Simulation summary

Within r2SCAN+rVV10, a $\mathrm{Au_{Pt}}$ center in A15 PtTi$_3$ (1 in every 8 substituted) is found to have a substitution energy of 1.2 eV.
Within DFT (LDA), an isolated sheet of BiClTe [No. 186] (3 ML) is found to have a m$_e$* of 0.27 m0.
A (10$\bar{1}$0) slab of yttrium nickel germanide YNi$_2$Ge (film thickness ~10 Å, plane indexed on the ordered lattice) was studied in DFT-PBEsol, where its density of states within about 0.2 eV of the Fermi energy equals 0.671 states/eV per atom.
The (100) surface of Sr2Sc2Bi2S [I4/mmm] (9.7 Å film) was studied in DFT-HSE06, where its E$_{vac}$ − E$_F$ equals 2.8 eV.